1. reaction Mo((CH3)3CN)2(N(CH3)2)2* + H* → Mo((CH3)3CN)2(N(CH3)2)* + HN(CH3)2* on Mo/N-terminated β-Mo2N(001): harmonic transition-state theory on RPBE//rev-vdW-DF2 (remark: the program warned about an electronic state; the saddle is only one stage's, and another may be higher; DFT didn't follow the whole path) log₁₀(k_1/s⁻¹), forward step, per site with θ = 1 for each adsorbed reactant, T = 200 °C -4.6, log₁₀(k_1/s⁻¹), forward step, per site with θ = 1 for each adsorbed reactant, T = 300 °C -1.4, log₁₀(k_1/s⁻¹), forward step, per site with θ = 1 for each adsorbed reactant, T = 400 °C 0.7, common logarithm of the rate constant of the back reaction in s⁻¹ per site, at 300 °C and unit coverages -8.3
2. a-InGaZnO₄ (cooling rate 3 K/ps), O atom (bonded to 1 In, 1 Ga and 1 Zn at 1.87 to 2.10 Å), defect-free, quenched sample 8: r2SCAN (remark: such values missed their lab check; a learned potential made the glass) electric quadrupole coupling constant C_Q of the O-17 nucleus -4.64 MHz, electric-field-gradient (EFG) asymmetry η 0.72
3. MeOH adsorbed on aminated monoclinic HfO2(001), with 3.8 bridging NH2 and 3.8 bridging OH per nm², coverage 0.95 per nm², intact: HSE06-D3//r2SCAN+rVV10 (remark: not checked against measurements; the surface is metastable, as it has a lower form) binding energy to the surface (negative if bound) -0.95 eV
4. a-In–Ga–Zn–O with cation ratio In:Ga:Zn = 3:1:2, In atom (neighbours O at 2.07, 2.08, 2.13, 2.20, 2.30 and 2.57 Å; nearest metal Ga at 3.34 Å; 2.49 Å from the defect) at interstitial H (charge +1; as a hydroxyl; nearest metals Zn at 2.4 Å, In at 2.5 Å, In at 2.7 Å, Ga at 3.0 Å and In at 3.0 Å): HSE06 on r2SCAN geometries (remark: such values missed their lab check, which had only other elements; a learned potential made the glass) QCC C_Q for In-115 -298 MHz, electric-field-gradient (EFG) asymmetry η 0.84